Computed values

Calculations on the (101) surface of Pr2Ru3Ge5 (P4/mnc) with DFT (PBEsol) yield a surface energy γ of 1.28 J/m2.
Calculations on BaSc2Te4 (130) (Cmcm) with r2SCAN meta-GGA yield a surface energy γ of 0.34 J/m2.
Calculations on TiV2Tc2 (101) (I4/mmm) with r2SCAN meta-GGA yield a surface energy γ of 3.18 J/m2.
With r2SCAN+D4, we obtain for the (001) surface of Nb7S2 (I4/mmm) a surface energy γ of 0.27 J/m2.
With r2SCAN meta-GGA, we obtain for Pt4Ge (131) (Cmmm) a surface energy γ of 1.40 J/m2.
Calculations on ScZr3N5 (201) (Cm) with r2SCAN meta-GGA yield a surface energy γ of 1.27 J/m2.
Calculations on HfZn2Al (113) (P4/mmm) with r2SCAN meta-GGA yield a surface energy γ of 1.96 J/m2.
Calculations on A15 Mo3Pt (310) with r2SCAN meta-GGA yield a surface energy γ of 2.93 J/m2.
With r2SCAN meta-GGA, we obtain for Ni4IrB3 (001) (I4/mcm) (spin-paired calculation) (remark: perhaps lowered by a distortion) a surface energy γ of 1.82 J/m2.
Calculations on the (001) surface of Ba2CuS3 (Immm) with r2SCAN+rVV10 yield a surface energy γ of 0.44 J/m2.
With r2SCAN meta-GGA, we obtain for CoGaAl2O6 (10-14) (R3) (spin-paired calculation) (remark: may be polar) a surface energy γ of 2.19 J/m2.
With r2SCAN meta-GGA, we obtain for ZrSn2 (131) (Cmcm) a surface energy γ of 0.88 J/m2.
With r2SCAN meta-GGA, we obtain for K2Br (10-13) (P6_3/mmc) a surface energy γ of 0.15 J/m2.
With r2SCAN meta-GGA, we obtain for the (40-3) surface of Pd8AuZn2 (C2/m) a surface energy γ of 1.59 J/m2.
With r2SCAN meta-GGA, we obtain for YHf4N6 (001) (Cmcm) a surface energy γ of 1.97 J/m2.
Calculations on ferroelectric lithium metatantalate (02-21) (R3c) with r2SCAN meta-GGA yield a surface energy γ of 1.39 J/m2.
With r2SCAN meta-GGA, we obtain for the (100) surface of Bi12AuTa3O28 (P1) (remark: may be polar) a surface energy γ of 0.62 J/m2.
With r2SCAN+rVV10, we obtain for LiPaO3 (130) (C222_1) a surface energy γ of 0.66 J/m2.
Calculations on the (0001) surface of Zr2Ta3Hg2C4 (P-3m1) with r2SCAN meta-GGA yield a surface energy γ of 0.91 J/m2.
Calculations on the (211) surface of Co3Si7 (Im-3m) (no spin) with r2SCAN meta-GGA yield a surface energy γ of 1.52 J/m2.
Calculations on MgTiOsIr (100) (F-43m) with r2SCAN meta-GGA yield a surface energy γ of 2.60 J/m2.
With r2SCAN meta-GGA, we obtain for GdZn7TiV15O48 (101) (P1) a surface energy γ of 0.63 J/m2.
Calculations on Nb3Te2Br4 (101) (P-1) with r2SCAN+D4 yield a surface energy γ of 0.19 J/m2.
Calculations on barium carbodiimide (11-23) (R-3m) with r2SCAN+rVV10 (remark: perhaps lowered by a distortion) yield a surface energy γ of 0.37 J/m2.